DFT results

| crystal | system | method | remark | Arrhenius activation energy of molecular desorption at 250 °C [eV] | log10 k_des (k_des in s⁻¹) for desorption of the intact molecule at 150 °C | log10 k_des (k_des in s⁻¹) for desorption of the intact molecule at 250 °C | log10 k_des (k_des in s⁻¹) for desorption of the intact molecule at 350 °C |
|---|---|---|---|---|---|---|---|
| amorphous SiO2 surface bearing 4.1 OH groups per nm² | bis(ethylcyclopentadienyl)ruthenium adsorbed on a full inhibitor layer of octylphosphonic acid (bound by OctPO3H2 + OH* → PC8H18O3* + H2O; 4.1 per nm²), less one molecule per cell,, 1.45 nm² supercell | transition-state theory on ωB97M-V//r²SCAN+rVV10 | not checked against measurements; one patch of a glass that a learned potential made; the reference layer relaxed to a lower form; the slab has a lower form; with estimated vibrations | 0.75 | 9.3 | 11.0 | 12.1 |